With HSE06, on the structure from HSEsol, we obtain for magnesium zinc beryllium nitride (MgZnBe₄N₄) in #160 an electronic permittivity in HSE06 of 4.75.